First-principles data

HSE06 hybrid DFT predicts that a mercury dopant on an antimony site (site 2 of 3) in Ge2BiSb3Te8 [Cm, monoclinic] (on 1 of 9 sublattice sites) (remark: doubtful: it includes the strain energy of another functional's geometry) has a substitution energy of 0.20 eV.
PET-MAD-S 1.6 (machine-learned potential) gives a selenium dopant on a tellurium site in tellurium dioxide (TeO2) [C2/c, monoclinic] (on 1 of 8 sublattice sites) (remark: doubtful: it includes the strain energy of another functional's geometry) a substitution energy of 1.19 eV.
SevenNet-l3i5 (machine-learned potential) gives a tantalum dopant on a gold site (next to 10 Au and 2 Sn) in Au5Sn [R32, rhombohedral] (on 1 of 20 sublattice sites) (remark: doubtful: it relaxed to a cell whose proportions differ from the given one's by over 8%) a substitution energy of 0.49 eV.
vdW-DF-cx gives a gold dopant on a nickel site in Y3NiAl3 [P-1, triclinic] (on 1 of 4 sublattice sites) (remark: doubtful: it includes the strain energy of another functional's geometry) a substitution energy of -0.52 eV.
PET-OMat-S (machine-learned potential) gives a rhenium dopant on a silicon site (site 1 of 2) in silica (SiO2) [C2/c, monoclinic] (on 1 of 18 sublattice sites) (remark: doubtful) a substitution energy of 7.24 eV.
r2SCAN meta-GGA predicts that a strontium dopant on a potassium site in ordered K0.5Na0.5C [Pnma, orthorhombic] (on 1 of 8 sublattice sites) has a substitution energy of 0.62 eV.
PET-OMat-S (machine-learned potential) gives a rhenium dopant on a titanium site in Heusler TiCo2Al (on 1 of 8 sublattice sites) a substitution energy of 1.73 eV.
vdW-DF3-opt2 predicts that I substituting for Se (next to 1 Cd, 2 Pb and 3 Sn) in PbCdSn2Se4 [P2/m] (1 in 16) (remark: doubtful: it includes the strain energy of another functional's geometry) has a substitution energy of 0.43 eV.
SG4 predicts that a tin dopant on an aluminum site in MgY2Al [P4/mmm, tetragonal] (on 1 of 8 sublattice sites) (remark: doubtful: it includes the strain energy of another functional's geometry) has a substitution energy of -1.00 eV.
MACE-MPA-0+D3(BJ) (machine-learned potential) predicts that an indium dopant on a zinc site (site 4 of 5) in ordered Mg0.375Zn0.625S0.625Se0.375 [Pm, monoclinic] (on 1 of 10 sublattice sites) has a substitution energy of 0.52 eV.
r2SCAN+rVV10 gives Ru substituting for In (site 2 of 6) in In6Al2P7Sb [R3m] (1 in 18) (remark: doubtful: it includes the strain energy of another functional's geometry) a substitution energy of 1.72 eV.
PET-OMat-S (machine-learned potential) gives a germanium dopant on an aluminum site in aluminum niobate (AlNbO4) [I4_1md, tetragonal] (on 1 of 6 sublattice sites) a substitution energy of 3.94 eV.
PET-OMat-S (machine-learned potential) gives an aluminum dopant on a silicon site in ZnTiSiO5 [Cc, monoclinic] (on 1 of 4 sublattice sites) a substitution energy of 1.64 eV.
r2SCAN+rVV10 predicts that a cobalt dopant on a palladium site (next to 6 Hg and 3 La) in LaPdHg [P31m, trigonal] (on 1 of 9 sublattice sites) has a substitution energy of 1.87 eV.
r2SCAN meta-GGA predicts that a tungsten dopant on a titanium site in ScTiIrCo [F-43m, cubic] (on 1 of 8 sublattice sites) has a substitution energy of 1.89 eV.
r2SCAN meta-GGA predicts that a germanium dopant on an oxygen site (site 4 of 5) in indium vanadate-I (on 1 of 16 sublattice sites) has a substitution energy of 4.40 eV.